Computed values

Ag6SnF12 (space group R-3) by r2SCAN -> ΔH_f -1.65 eV atom⁻¹
ZrW4Al (space group #129) by r2SCAN -> ΔH_f -0.03 eV atom⁻¹
CsNb12C6O6 (space group #162) by r2SCAN -> ΔH_f -1.44 eV atom⁻¹
CsAs3O6 (space group #4) by HSE06 -> ΔH_f -1.38 eV atom⁻¹